Simulation summary

Calculations on ScAlN₂ (#123) (-1.2% biaxial strain in the (001) plane) with DD-r2SCANH yield a calculated direct band gap of 1.684 eV. With DFT-LDA, we obtain for In2GaAlAs4 (P3m1) (on the lattice of In2GaAlP4) a calculated direct band gap of 0.161 eV. With HSE06 hybrid DFT, we obtain for K₂TeSe₃ (#9) (on the lattice of K2TeS3) a calculated direct band gap of 2.596 eV. In the lab, unstrained ZnTe (F-43m) shows a band gap of 2.26 eV (bulk). With CAM-B3LYP, we obtain for sphalerite ZnTe (+1.5% uniaxial strain along [111]) a calculated direct band gap of 4.642 eV. With evGW@r2SCAN, we obtain for K₂TiCl₂I₄ (#12) (on the lattice of K2HfCl2I4) a calculated direct band gap of 3.980 eV. With HSE06 hybrid DFT, we obtain for Sn₃GeSe₄ (#6) (-2.25% uniaxial strain along [010], other dimensions held) a calculated direct band gap of 1.371 eV. Calculations on GaAl4As4P (I-4m2) with evGW0@PBEsol yield a calculated direct band gap of 1.910 eV. With HSE06 hybrid DFT, we obtain for Na4H2O2BrCl (Pm) a calculated direct band gap of 4.889 eV. With B1WC, we obtain for In₃GaSe₂S₂ (#8) a calculated direct band gap of 2.246 eV. Calculations on Ca₃Zn₂P₄ (#12) with B3LYP yield a calculated direct band gap of 0.271 eV. Calculations on HfSnPtSe₆ (#146) (+2.4% biaxial strain in the (0001) plane, other dimensions held) with HSEsol yield a calculated direct band gap of 1.592 eV. With r2SCAN+rVV10, we obtain for SnMoS4 (R3m) a calculated direct band gap of 1.185 eV.